{"compound": "HfPdSn(100) grown on BaSnO3(100)", "method": "r2SCAN+rVV10", "work of separation W_sep [J/m²]": 2.22, "shortest film–substrate distance [angstrom]": 1.91, "interfacial dipole [eV]": 0.622}